Computed values

At the r2SCAN+U+rVV10 level, FeTa3O6F6 (P21/c) shows a rigidity modulus of 52 GPa and a modulus of elasticity of 100 GPa.
According to r2SCAN+rVV10, La2Th3 (Immm) has an average volume per atom of 32.9 Å3/atom.
At the DFT (r2SCAN) level, orthorhombic CaNi2SiH (Cmcm) shows a calculated energy gap of 0.00 eV.
According to r2SCAN+rVV10, rhombohedral Pb2SbBr (R-3m) has a ρ of 7.74 g/cm³, an energy relative to the most stable decomposition products of -11 meV/atom and a cohesive energy of the solid of 3.05 eV per atom.
At the r2SCAN+rVV10 level, tetragonal La2WO5(O2) (I4/mcm) shows a net spin moment of 0.00 Bohr magnetons per atom.
At the DFT (r2SCAN) level, the rhombohedral Pd6VSe2S6 (01-12) surface (R3) (remark: may be polar) shows a surface energy γ of 0.66 J/m^2.
According to DFT (r2SCAN), hexagonal MnAlB4 (P6/mmm) has a formation energy of -0.18 eV per atom.
At the hybrid DFT (HSE06) level, trigonal BaMgO2 (P3121) shows a calculated minimum direct band gap of 4.87 eV.